compound & case & functional & remark & initial-state N 1s binding-energy shift caused by the defect (one atom 2.7 Å from the defect's centre, the highest in value of 3 sorts there) [eV] & initial-state N 1s binding-energy shift caused by the defect (one atom 2.8 Å from the defect's centre) [eV] & initial-state N 1s binding-energy shift caused by the defect (one atom 2.9 Å from the defect's centre, the lower in value of 2 sorts there) [eV] & initial-state N 1s binding-energy shift caused by the defect (one atom 2.9 Å from the defect's centre, the higher in value of 2 sorts there) [eV] & initial-state N 1s binding-energy shift caused by the defect (one atom 3.0 Å from the defect's centre) [eV] & initial-state N 1s binding-energy shift caused by the defect (one atom 3.3 Å from the defect's centre) [eV] \\
\hline
polar-oriented Al$_{0.25}$Ga$_{0.75}$N with Si$_{3}$N$_{4}$ overlayers & N vacancy (charge +1; 3.4 Å into the amorphous Si3N4 from the interface at the metal face (0001) of Al0.25Ga0.75N; nearest its centre are Si at 1.6 Å, Si at 1.6 Å and Si at 2.6 Å) in a stack & PBEsol on HSE06 geometries & atoms' shifts narrowly missed their lab check; one small model of the interface & 0.67 & 0.51 & 0.19 & 0.39 & 0.15 & 0.48 \\